Relaxed structures from a DFT study of SiF2I adsorbed on Si/Ti-terminated Ti5Si3(0001)

They can include metastable forms and reference structures, such as a clean host or a free molecule. Learned potentials proposed many of the starting structures, and made any amorphous part.

A slab (F2ISi37Ti54, net moment 2.8 μB), relaxed in rev-vdW-DF2 with the first 48 atoms held:
94
Lattice="12.894 0 0 -6.447 11.1665 0 0 0 25" pbc="T T F"
Si 6.447 0.807 6
Si 2.525 1.458 6
Si 10.369 1.458 6
Ti 0 1.858 6
Ti 4.838 2.793 6
Ti 8.056 2.793 6
Si 0 4.529 6
Si 3.922 5.18 6
Si 8.972 5.18 6
Ti 6.447 5.58 6
Ti -1.609 6.515 6
Ti 1.609 6.515 6
Si 6.447 8.251 6
Si -2.525 8.902 6
Si 2.525 8.902 6
Ti 0 9.303 6
Ti -4.838 10.237 6
Ti 4.838 10.237 6
Ti 4.298 0 7.276
Ti 8.596 0 7.276
Ti -2.149 3.722 7.276
Ti 2.149 3.722 7.276
Ti -4.298 7.444 7.276
Ti 4.298 7.444 7.276
Ti 1.609 0.929 8.552
Ti 11.285 0.929 8.552
Ti 6.447 1.864 8.552
Si 3.922 2.264 8.552
Si 8.972 2.264 8.552
Si 0 2.915 8.552
Ti 4.838 4.651 8.552
Ti 8.056 4.651 8.552
Ti 0 5.586 8.552
Si -2.525 5.987 8.552
Si 2.525 5.987 8.552
Si 6.447 6.637 8.552
Ti -1.609 8.373 8.552
Ti 1.609 8.373 8.552
Ti 6.447 9.308 8.552
Si -3.922 9.709 8.552
Si 3.922 9.709 8.552
Si 0 10.36 8.552
Ti 4.298 0 9.829
Ti 8.596 0 9.829
Ti -2.149 3.722 9.829
Ti 2.149 3.722 9.829
Ti -4.298 7.444 9.829
Ti 4.298 7.444 9.829
Ti -0.003 1.821 11.049
Ti -4.872 10.254 11.048
Ti 4.868 10.255 11.041
Si 6.449 0.78 11.079
Si 2.553 1.474 11.136
Si 10.339 1.475 11.108
Ti 4.872 2.813 11.07
Ti 8.027 2.813 11.076
Si 0 4.482 11.117
Si 3.899 5.195 11.081
Si 8.999 5.195 11.083
Ti 6.449 5.546 11.078
Ti -1.581 6.532 11.084
Ti 1.583 6.532 11.085
Si 6.447 8.217 11.107
Si -2.566 8.926 11.117
Si 2.566 8.925 11.116
Ti 0.001 9.272 11.087
Ti 4.328 0.019 12.533
Ti 8.576 0.019 12.537
Ti 2.179 3.736 12.533
Ti 10.721 3.729 12.538
Ti 4.308 7.418 12.536
Ti 8.588 7.42 12.538
Ti 11.267 0.949 13.521
Ti 6.449 1.843 13.464
Ti 4.819 4.664 13.465
Ti 8.079 4.663 13.468
Ti 0.003 5.594 13.476
Ti -1.602 8.372 13.476
Ti 1.613 8.375 13.479
Ti 6.455 9.284 13.521
Ti 1.638 0.945 13.599
Si 0.005 2.917 13.579
Si -3.918 9.712 13.577
Si 3.932 9.715 13.569
Si 3.977 2.296 13.662
Si 8.929 2.29 13.678
Si -2.49 6.007 13.689
Si 2.494 6.009 13.694
Si 6.449 6.586 13.681
Si 0.004 10.321 13.698
Si 6.43 11.157 15.348
F 11.528 0.71 15.982
F 6.376 9.632 15.988
I 1.91 1.105 16.59

A slab (F2ISi37Ti54, net moment 2.8 μB), relaxed in rev-vdW-DF2 with the first 48 atoms held:
94
Lattice="12.894 0 0 -6.447 11.1665 0 0 0 25" pbc="T T F"
Si 6.447 0.807 6
Si 2.525 1.458 6
Si 10.369 1.458 6
Ti 0 1.858 6
Ti 4.838 2.793 6
Ti 8.056 2.793 6
Si 0 4.529 6
Si 3.922 5.18 6
Si 8.972 5.18 6
Ti 6.447 5.58 6
Ti -1.609 6.515 6
Ti 1.609 6.515 6
Si 6.447 8.251 6
Si -2.525 8.902 6
Si 2.525 8.902 6
Ti 0 9.303 6
Ti -4.838 10.237 6
Ti 4.838 10.237 6
Ti 4.298 0 7.276
Ti 8.596 0 7.276
Ti -2.149 3.722 7.276
Ti 2.149 3.722 7.276
Ti -4.298 7.444 7.276
Ti 4.298 7.444 7.276
Ti 1.609 0.929 8.552
Ti 11.285 0.929 8.552
Ti 6.447 1.864 8.552
Si 3.922 2.264 8.552
Si 8.972 2.264 8.552
Si 0 2.915 8.552
Ti 4.838 4.651 8.552
Ti 8.056 4.651 8.552
Ti 0 5.586 8.552
Si -2.525 5.987 8.552
Si 2.525 5.987 8.552
Si 6.447 6.637 8.552
Ti -1.609 8.373 8.552
Ti 1.609 8.373 8.552
Ti 6.447 9.308 8.552
Si -3.922 9.709 8.552
Si 3.922 9.709 8.552
Si 0 10.36 8.552
Ti 4.298 0 9.829
Ti 8.596 0 9.829
Ti -2.149 3.722 9.829
Ti 2.149 3.722 9.829
Ti -4.298 7.444 9.829
Ti 4.298 7.444 9.829
Ti 0.002 1.821 11.05
Ti -4.869 10.255 11.04
Ti 4.872 10.254 11.049
Si 6.445 0.78 11.079
Si 2.554 1.474 11.106
Si 10.339 1.475 11.138
Ti 4.866 2.812 11.077
Ti 8.021 2.813 11.068
Si 0 4.482 11.117
Si 3.894 5.196 11.084
Si 8.994 5.195 11.079
Ti 6.444 5.546 11.077
Ti -1.583 6.532 11.087
Ti 1.58 6.532 11.082
Si 6.447 8.217 11.108
Si -2.567 8.926 11.117
Si 2.566 8.926 11.117
Ti -0.001 9.272 11.087
Ti 4.317 0.021 12.536
Ti 8.565 0.017 12.533
Ti 2.172 3.725 12.538
Ti 10.715 3.74 12.533
Ti 4.307 7.421 12.538
Ti 8.587 7.416 12.537
Ti 1.624 0.947 13.518
Ti 6.445 1.844 13.464
Ti 4.815 4.663 13.469
Ti 8.074 4.662 13.465
Ti -0.002 5.594 13.475
Ti -1.614 8.376 13.48
Ti 1.602 8.371 13.476
Ti 6.439 9.281 13.524
Ti 11.255 0.946 13.599
Si -0.005 2.918 13.581
Si -3.932 9.714 13.567
Si 3.918 9.712 13.578
Si 3.965 2.29 13.681
Si 8.919 2.295 13.658
Si -2.493 6.01 13.698
Si 2.49 6.006 13.685
Si 6.446 6.585 13.681
Si -0.004 10.32 13.699
Si -6.432 11.156 15.348
F 1.36 0.699 15.997
F 6.51 9.623 15.972
I 10.977 1.094 16.59

A slab (F2ISi37Ti54, net moment 0.3 μB), relaxed in rev-vdW-DF2 with the first 48 atoms held:
94
Lattice="12.894 0 0 -6.447 11.1665 0 0 0 25" pbc="T T F"
Si 6.447 0.807 6
Si 2.525 1.458 6
Si 10.369 1.458 6
Ti 0 1.858 6
Ti 4.838 2.793 6
Ti 8.056 2.793 6
Si 0 4.529 6
Si 3.922 5.18 6
Si 8.972 5.18 6
Ti 6.447 5.58 6
Ti -1.609 6.515 6
Ti 1.609 6.515 6
Si 6.447 8.251 6
Si -2.525 8.902 6
Si 2.525 8.902 6
Ti 0 9.303 6
Ti -4.838 10.237 6
Ti 4.838 10.237 6
Ti 4.298 0 7.276
Ti 8.596 0 7.276
Ti -2.149 3.722 7.276
Ti 2.149 3.722 7.276
Ti -4.298 7.444 7.276
Ti 4.298 7.444 7.276
Ti 1.609 0.929 8.552
Ti 11.285 0.929 8.552
Ti 6.447 1.864 8.552
Si 3.922 2.264 8.552
Si 8.972 2.264 8.552
Si 0 2.915 8.552
Ti 4.838 4.651 8.552
Ti 8.056 4.651 8.552
Ti 0 5.586 8.552
Si -2.525 5.987 8.552
Si 2.525 5.987 8.552
Si 6.447 6.637 8.552
Ti -1.609 8.373 8.552
Ti 1.609 8.373 8.552
Ti 6.447 9.308 8.552
Si -3.922 9.709 8.552
Si 3.922 9.709 8.552
Si 0 10.36 8.552
Ti 4.298 0 9.829
Ti 8.596 0 9.829
Ti -2.149 3.722 9.829
Ti 2.149 3.722 9.829
Ti -4.298 7.444 9.829
Ti 4.298 7.444 9.829
Ti 4.867 2.814 11.05
Ti 8.024 2.815 11.047
Ti 6.446 5.545 11.041
Si 6.447 0.774 11.136
Si 2.565 1.48 11.116
Si 10.327 1.482 11.118
Ti -0.001 1.825 11.084
Si 0 4.498 11.083
Si 3.891 5.198 11.107
Si 9.001 5.197 11.108
Ti -1.578 6.531 11.078
Ti 1.578 6.531 11.075
Si 6.447 8.204 11.116
Si -2.55 8.915 11.08
Si 2.549 8.914 11.079
Ti 0 9.262 11.07
Ti -4.865 10.252 11.085
Ti 4.865 10.252 11.088
Ti -2.131 3.743 12.538
Ti 2.131 3.738 12.538
Ti -4.27 7.448 12.537
Ti 4.271 7.453 12.536
Ti -2.147 11.133 12.533
Ti 2.147 11.13 12.533
Ti 1.603 0.923 13.475
Ti 11.288 0.924 13.477
Ti 4.815 4.654 13.515
Ti 8.084 4.658 13.526
Ti 0.002 5.561 13.468
Ti -1.63 8.384 13.466
Ti 1.628 8.38 13.464
Ti 6.447 9.303 13.479
Ti 6.447 1.831 13.598
Si 3.922 2.259 13.581
Si 8.972 2.259 13.574
Si 6.446 6.626 13.568
Si 0 2.874 13.69
Si -2.478 6.012 13.682
Si 2.483 6.009 13.676
Si -3.958 9.725 13.694
Si 3.958 9.726 13.7
Si 0 10.297 13.662
Si 6.446 3.741 15.347
F 7.754 4.545 15.971
F 5.162 4.554 15.996
I 6.458 1.517 16.592

A slab (F2ISi37Ti54, net moment 1.5 μB), relaxed in rev-vdW-DF2 with the first 48 atoms held:
94
Lattice="12.894 0 0 -6.447 11.1665 0 0 0 25" pbc="T T F"
Si 6.447 0.807 6
Si 2.525 1.458 6
Si 10.369 1.458 6
Ti 0 1.858 6
Ti 4.838 2.793 6
Ti 8.056 2.793 6
Si 0 4.529 6
Si 3.922 5.18 6
Si 8.972 5.18 6
Ti 6.447 5.58 6
Ti -1.609 6.515 6
Ti 1.609 6.515 6
Si 6.447 8.251 6
Si -2.525 8.902 6
Si 2.525 8.902 6
Ti 0 9.303 6
Ti -4.838 10.237 6
Ti 4.838 10.237 6
Ti 4.298 0 7.276
Ti 8.596 0 7.276
Ti -2.149 3.722 7.276
Ti 2.149 3.722 7.276
Ti -4.298 7.444 7.276
Ti 4.298 7.444 7.276
Ti 1.609 0.929 8.552
Ti 11.285 0.929 8.552
Ti 6.447 1.864 8.552
Si 3.922 2.264 8.552
Si 8.972 2.264 8.552
Si 0 2.915 8.552
Ti 4.838 4.651 8.552
Ti 8.056 4.651 8.552
Ti 0 5.586 8.552
Si -2.525 5.987 8.552
Si 2.525 5.987 8.552
Si 6.447 6.637 8.552
Ti -1.609 8.373 8.552
Ti 1.609 8.373 8.552
Ti 6.447 9.308 8.552
Si -3.922 9.709 8.552
Si 3.922 9.709 8.552
Si 0 10.36 8.552
Ti 4.298 0 9.829
Ti 8.596 0 9.829
Ti -2.149 3.722 9.829
Ti 2.149 3.722 9.829
Ti -4.298 7.444 9.829
Ti 4.298 7.444 9.829
Ti 0.002 1.824 11.05
Ti 4.878 10.247 11.039
Si 6.442 0.778 11.086
Si 2.547 1.468 11.104
Si 10.347 1.471 11.114
Ti 4.864 2.81 11.08
Ti 8.027 2.809 11.088
Si 0.003 4.479 11.129
Si 3.903 5.193 11.072
Si 9.002 5.194 11.088
Ti 6.452 5.546 11.07
Ti -1.58 6.53 11.074
Ti 1.596 6.526 11.093
Si 6.457 8.218 11.104
Si -2.569 8.925 11.121
Ti -0.007 9.271 11.078
Ti -4.873 10.253 11.053
Si 2.556 8.926 11.156
Ti 4.306 0.028 12.53
Ti 8.552 0.051 12.527
Ti 2.201 3.7 12.528
Ti 10.711 3.726 12.54
Ti 4.325 7.418 12.503
Ti 8.589 7.418 12.537
Ti 4.885 4.603 13.439
Si 3.92 9.781 13.446
Ti 1.622 0.941 13.516
Ti 11.295 0.96 13.53
Ti 6.454 1.86 13.478
Si 0.01 2.962 13.545
Ti 8.064 4.644 13.48
Ti -0.014 5.636 13.476
Ti -1.586 8.362 13.479
Ti 6.452 9.294 13.533
Si 2.477 5.952 13.63
Si 6.475 6.581 13.644
Ti 1.557 8.391 13.589
Si -3.9 9.698 13.552
Si 3.959 2.266 13.706
Si 8.951 2.283 13.703
Si -2.504 6.002 13.679
Si -0.024 10.346 13.677
Si 3.927 7.652 14.876
F 2.502 8.348 15.57
I 0.019 0.01 15.688
F 4.588 7.258 16.292
